First-principles data

When a Ga atom (neighbours O at 1.82, 1.84 and 1.88 Å; H at 1.59 Å; nearest metal Ga at 2.87 Å; 1.59 Å from the defect) at an O vacancy holding two H (charge +2; as one H on metal and a hydroxyl; the missing O was bonded to 3 Ga; nearest metals Ga at 1.8 Å, Ga at 2.1 Å, Ga at 2.1 Å, Ga at 3.1 Å and Ga at 3.6 Å) in amorphous In-Ga oxide (In:Ga = 1:5) is calculated with LAK ΔSCF on r2SCAN geometries (remark: not checked against measurements; a learned potential made the glass; without the cell's charged background, about 0.2 eV higher per unit of positive charge), the core-level Ga 2p binding-energy shift (relative to its element's mean in the defect-free film) is -0.04 eV.